Computed values

An S atom (bonded to 2 H, and to Hf of the surface) of intact adsorbed H2S on a-HfO₂ with F coverage of 6.7 nm⁻² (adsorption density 0.84 nm⁻²) was studied in r2SCAN ΔSCF on r2SCAN+rVV10 geometries (remark: its lab check passed, but had no case like this; one small patch, and a learned potential made the glass; the surface is metastable, as it has a lower form), where its core-level S 2p3/2 binding energy (from the vacuum level of the adsorbate-free surface, calibrated to one measured line) equals 170.44 eV.